formula, system, method, remark, stable charge state for the Fermi level at the Si₀.₇₅Ge₀.₂₅ conduction band minimum [e]
V_Si near the interface of HfO₂/SiO₂ on Si₀.₇₅Ge₀.₂₅(001) strained to Si, "interface 1, upper (001) surface of Si₀.₇₅Ge₀.₂₅ adjoining SiO₂: site 7.3 Å within Si₀.₇₅Ge₀.₂₅, bonded to 2 Ge + 2 Si", HSE, one site in one model; shallow levels aren't counted, -2